PtGe2 (space group Fm-3m), no spin | r²SCAN | G-modulus: 11.5 GPa | tensile modulus: 33.5 GPa